DFT results

crystal	space group	functional	electron mean free path λ at room temperature (r2SCAN) [nm]
CaIrAs	P213	phonons alone in r2SCAN, at 300 K	8.7